Calculated properties

## Cs2 F6 Sn1 in Fm-3m
GW (G0W0@HSE06) results
calculated min. direct gap: 10.63 eV